Calculated properties

FeNiRhZn (No. 216) was studied in DFT-r2SCAN, where its average net Bader charge per Fe atom equals 0.60 e, its average net Bader charge per Ni atom equals -0.17 e, its average net Bader charge per Rh atom equals -0.75 e and its average net Bader charge per Zn atom equals 0.31 e.
Within DFT-r2SCAN, ZrRhIrCu (No. 47) is found to have an average net Bader charge per Zr atom of 1.76 e, an average net Bader charge per Rh atom of -0.67 e, an average net Bader charge per Ir atom of -1.05 e and an average net Bader charge per Cu atom of -0.03 e.
Within DFT-r2SCAN, UCoGa (No. 189) is found to have an average net Bader charge per U atom of 1.13 e, an average net Bader charge per Co atom of -0.86 e and an average net Bader charge per Ga atom of -0.27 e.
Within r2SCAN+U, Ba2Cu3F10 (No. 12) is found to have an average net Bader charge per Ba atom of 1.74 e, an average net Bader charge per Cu atom of 1.45 e and an average net Bader charge per F atom of -0.78 e.
K6O(PO4)Cl (F-43m) was studied in DFT-r2SCAN, where its average net Bader charge per K atom equals 0.83 e, its average net Bader charge per P atom equals 3.84 e, its average net Bader charge per O atom equals -1.58 e and its average net Bader charge per Cl atom equals -0.88 e.
ordered Ba0.25Sr0.75CoO3 (No. 1) was studied in r2SCAN+U, where its average net Bader charge per Ba atom equals 1.63 e, its average net Bader charge per Sr atom equals 1.67 e, its average net Bader charge per Co atom equals 1.61 e and its average net Bader charge per O atom equals -1.09 e.
TlHgAlF6 (Imma) was studied in DFT-r2SCAN, where its average net Bader charge per Tl atom equals 0.93 e, its average net Bader charge per Hg atom equals 1.36 e, its average net Bader charge per Al atom equals 2.64 e and its average net Bader charge per F atom equals -0.82 e.
BaZrSiO5 (No. 15) was studied in DFT-r2SCAN, where its average net Bader charge per Ba atom equals 1.62 e, its average net Bader charge per Zr atom equals 2.71 e, its average net Bader charge per Si atom equals 3.30 e and its average net Bader charge per O atom equals -1.53 e.
Within r2SCAN+rVV10, AuSb4 (No. 14) is found to have an average net Bader charge per Au atom of -0.55 e and an average net Bader charge per Sb atom of 0.14 e.
Within DFT-r2SCAN, Y3Ga9Al2 (No. 71) is found to have an average net Bader charge per Y atom of 1.57 e, an average net Bader charge per Ga atom of -0.67 e and an average net Bader charge per Al atom of 0.67 e.
Within DFT-r2SCAN, Sr2MgSnO5 (No. 36) is found to have an average net Bader charge per Sr atom of 1.58 e, an average net Bader charge per Mg atom of 1.73 e, an average net Bader charge per Sn atom of 2.43 e and an average net Bader charge per O atom of -1.46 e.
NaSr2IO6 (No. 14) was studied in DFT-r2SCAN, where its average net Bader charge per Na atom equals 0.88 e, its average net Bader charge per Sr atom equals 1.65 e, its average net Bader charge per I atom equals 3.64 e and its average net Bader charge per O atom equals -1.30 e.